When the B_{Mg}–Ti_{Mg} pair in rock-salt MgO (charge +3, Cs symmetry, local vibrational mode: the 3rd highest of 4, mostly of atoms other than the defect's B) is calculated with r2SCAN (remark: its lab check passed, but had no case like this), the isotope shift of the harmonic wavenumber (¹⁰B in place of ¹¹B at the defect's B) is 2.4 cm-1. When the Ge_{Y}–H_{i} pair in cubic Y2O3 (Ia-3, #206) (charge 0, C1 symmetry, local vibrational mode: the 3rd highest of 3, a bend or wag of H across its bond to O) is calculated with r2SCAN, the isotope shift of the harmonic wavenumber (¹⁸O in place of ¹⁶O at an O 1.00 Å from the defect's H) is -2.5 cm-1. We ran r2SCAN on the Ga_{Ge}–N_{O} pair in rutile GeO2 (P42/mnm, #136) (charge +4, C1 symmetry, local vibrational mode: the highest of 2 found about its light atoms, mainly a stretch of O-N) (remark: its lab check passed, but had no case like this) and found that its isotope shift of the harmonic wavenumber (¹⁵N in place of ¹⁴N at the defect's N) is -21.9 cm-1 and its isotope shift of the harmonic wavenumber (¹⁸O in place of ¹⁶O at an O 1.26 Å from the defect's N) is -25.2 cm-1. We ran r2SCAN on the C_{Ge}–Si_{Ge} pair in diamond-cubic Ge (Fd-3m, #227) (at the measured lattice, charge 0, C3v symmetry, local vibrational mode: the highest of 4, mainly a stretch of Si-C) and found that its isotope shift of the harmonic wavenumber (¹³C in place of ¹²C at the defect's C) is -18.8 cm-1 and its isotope shift of the harmonic wavenumber (³⁰Si in place of ²⁸Si at the defect's Si) is -2.8 cm-1. We ran r2SCAN on the Mg_{Ga}–O_{As} pair in cubic GaAs (charge 0, Cs symmetry, local vibrational mode: the 2nd highest of 4) and found that its isotope shift of the harmonic wavenumber (¹⁸O in place of ¹⁶O at the defect's O) is -23.6 cm-1. When the Si_{La}–H_{i} pair in A-La2O3 (charge +2, C1 but nearly Cs symmetry, local vibrational mode: the 3rd highest of 7) is calculated with r2SCAN (remark: its lab check passed, but had no case like this; may depend on the cell's size and k-points), the isotope shift of the harmonic wavenumber (D in place of the defect's H) is -6.7 cm-1, the harmonic H/D wavenumber ratio (D in place of the defect's H) is 1.008 and the isotope shift of the harmonic wavenumber (³⁰Si in place of ²⁸Si at the defect's Si) is -13.1 cm-1. We ran r2SCAN on the Hf_{Al}–H_{i} pair in rhombohedral perovskite LaAlO3 (charge 0, C1 symmetry, local vibrational mode: the 2nd highest of 3 found about its light atoms) and found that its isotope shift of the harmonic wavenumber (D in place of the defect's H) is -414.4 cm-1 and its harmonic H/D wavenumber ratio (D in place of the defect's H) is 1.400. We ran r2SCAN on the Si_{Hf}–Ti_{Hf} pair in monoclinic HfO2 (charge -1, C1 symmetry, local vibrational mode: the 3rd highest of 3, mainly a stretch of O-Si) (remark: its lab check passed, but had no case like this; may lie within the host's longitudinal optical band) and found that its isotope shift of the harmonic wavenumber (³⁰Si in place of ²⁸Si at the defect's Si) is -7.8 cm-1 and its isotope shift of the harmonic wavenumber (¹⁸O in place of ¹⁶O at an O 1.66 Å from the defect's Si) is -25.9 cm-1. When a vacancy of W next to interstitial H in 2H-WS2 (P63/mmc) (2H polytype, at the measured lattice, charge -2, Cs symmetry, local vibrational mode: the 3rd highest of 3, a bend or wag of H across its bond to S) is calculated with r2SCAN, the isotope shift of the harmonic wavenumber (D in place of the defect's H) is -188.5 cm-1, the harmonic H/D wavenumber ratio (D in place of the defect's H) is 1.376 and the isotope shift of the harmonic wavenumber (³⁴S in place of ³²S at an S 1.35 Å from the defect's H) is -0.7 cm-1. We ran r2SCAN on Sn on Ge's site next to interstitial F in zinc-blende SiGe (F-43m) (an ordered alloy, charge +1, C1 but nearly Cs symmetry, local vibrational mode: the highest of 5 found about its light atoms, mainly a stretch of Si-F) (remark: the defect has a further local mode, which wasn't calculated) and found that its isotope shift of the harmonic wavenumber (³⁰Si in place of ²⁸Si at a Si 1.68 Å from the defect's F) is -7.5 cm-1. We ran r2SCAN on Li on Zn's site next to Si on Zn's site in wurtzite ZnO (P63mc) (charge +1, Cs symmetry, local vibrational mode: the 3rd highest of 8 found about its light atoms) (remark: its lab check passed, but had no case like this; further local modes may be missing) and found that its isotope shift of the harmonic wavenumber (³⁰Si in place of ²⁸Si at the defect's Si) is -12.2 cm-1. When B on Al's site next to interstitial N in wurtzite AlN (P63mc) (charge -1, Cs symmetry, local vibrational mode: the highest of 3, shared by the defect's N and B) is calculated with r2SCAN, the isotope shift of the harmonic wavenumber (¹⁰B in place of ¹¹B at the defect's B) is 20.0 cm-1, the isotope shift of the harmonic wavenumber (¹⁵N in place of ¹⁴N at the defect's N) is -20.1 cm-1 and the isotope shift of the harmonic wavenumber (¹⁵N in place of ¹⁴N at an N 1.49 Å from the defect's N) is -5.4 cm-1. We ran r2SCAN on the Si_{In}–V_{P} pair in zinc-blende InP (F-43m, #216) (charge 0, Cs symmetry, local vibrational mode: the 5th highest of 6, in a phonon gap) (remark: its lab check passed, but had no case like this) and found that its isotope shift of the harmonic wavenumber (³⁰Si in place of ²⁸Si at the defect's Si) is -2.2 cm-1. We ran r2SCAN on Mg on Al's site next to N on O's site in α-Al2O3 (R-3c) (charge +1, C1 symmetry, local vibrational mode: the only one, mainly a stretch of O-N) (remark: its lab check passed, but had no case like this; may lie within the host's longitudinal optical band) and found that its isotope shift of the harmonic wavenumber (²⁶Mg in place of ²⁴Mg at the defect's Mg) is -0.9 cm-1. When the B_{Si}–Mg_{Si} pair in 4H-SiC (4H polytype, charge -2, C1 symmetry, local vibrational mode: the 3rd highest of 3, mostly of atoms other than the defect's B, in a phonon gap) is calculated with r2SCAN (remark: its lab check passed, but had no case like this), the isotope shift of the harmonic wavenumber (¹⁰B in place of ¹¹B at the defect's B) is 1.9 cm-1. We ran r2SCAN on Li on Be's site next to interstitial H in wurtzite BeO (P63mc) (charge 0, Cs symmetry, local vibrational mode: the only one, mainly a stretch of O-H) (remark: rough, as the stretch pulls hard on its neighbours) and found that its isotope shift of the harmonic wavenumber (D in place of the defect's H) is -1027.7 cm-1, its harmonic H/D wavenumber ratio (D in place of the defect's H) is 1.377 and its isotope shift of the harmonic wavenumber (¹⁸O in place of ¹⁶O at an O 0.96 Å from the defect's H) is -10.9 cm-1. When Li_{i} in wurtzite GaN (P63mc, #186) (charge +1, C3v symmetry, local vibrational mode: the 2nd highest of 2, in a phonon gap) is calculated with r2SCAN (remark: its lab check passed, but had no case like this), the isotope shift of the harmonic wavenumber (⁶Li in place of ⁷Li at the defect's Li) is 30.1 cm-1. We ran r2SCAN on Al on C's site next to B on C's site in C (Fd-3m) (charge +1, nearly C3v symmetry, local vibrational mode: the highest of 2) and found that its isotope shift of the harmonic wavenumber (¹⁰B in place of ¹¹B at the defect's B) is 21.3 cm-1. We ran r2SCAN on B_{i} in zinc-blende BN (charge 0, C2v symmetry, local vibrational mode: the highest of 3, mainly a stretch of N-B) and found that its isotope shift of the harmonic wavenumber (¹⁰B in place of ¹¹B at the defect's B) is 48.4 cm-1 and its isotope shift of the harmonic wavenumber (¹⁵N in place of ¹⁴N at an N 1.27 Å from the defect's B) is -26.8 cm-1. We ran r2SCAN on the In_{Sn}–N_{O} pair in cassiterite (SnO2) (charge +4, C1 symmetry, local vibrational mode: the 3rd highest of 4) (remark: its lab check passed, but had no case like this; may lie within the host's longitudinal optical band) and found that its isotope shift of the harmonic wavenumber (¹⁵N in place of ¹⁴N at the defect's N) is -4.3 cm-1. We ran r2SCAN on Al on Si's site next to interstitial H in ZrSiO4 (I41/amd) (charge 0, C1 symmetry, local vibrational mode: the 4th highest of 4, mostly of atoms other than the defect's H, in a phonon gap) (remark: its lab check passed, but had no case like this; may lie within the host's longitudinal optical band) and found that its isotope shift of the harmonic wavenumber (D in place of the defect's H) is -8.7 cm-1 and its harmonic H/D wavenumber ratio (D in place of the defect's H) is 1.012. When the Si_{In}–V_{In} pair in CuAu-type InGaAs2 (In and Ga in alternate (001) planes (the real alloy is mostly random), charge -2, Cs symmetry, local vibrational mode: the 2nd highest of 3) is calculated with r2SCAN, the isotope shift of the harmonic wavenumber (³⁰Si in place of ²⁸Si at the defect's Si) is -9.5 cm-1. We ran r2SCAN on the Mo_{In}–O_{i} pair in bixbyite In2O3 (Ia-3, #206) (charge +1, C1 symmetry, local vibrational mode: the 6th highest of 6, mostly of atoms other than the defect's O, in a phonon gap) (remark: its lab check passed, but had no case like this) and found that its isotope shift of the harmonic wavenumber (¹⁸O in place of ¹⁶O at the defect's O) is -1.3 cm-1. We ran r2SCAN on the Mg_{Hf}–N_{O} pair in HfZrO4 (Pc, #7) (polar orthorhombic phase, Hf and Zr in alternate (001) planes, charge -1, at a 3-fold site of O, C1 symmetry, local vibrational mode: the only one, mainly a stretch of O-N) (remark: its lab check passed, but had no case like this; may lie within the host's longitudinal optical band) and found that its isotope shift of the harmonic wavenumber (¹⁵N in place of ¹⁴N at the defect's N) is -16.3 cm-1 and its isotope shift of the harmonic wavenumber (¹⁸O in place of ¹⁶O at an O 1.52 Å from the defect's N) is -14.7 cm-1.